Calculated properties

* BaKSb (space group #194): r2SCAN+rVV10 density 4.32 g/cm³, energy above competing phases -62 meV/atom, cohesive energy 3.01 eV/atom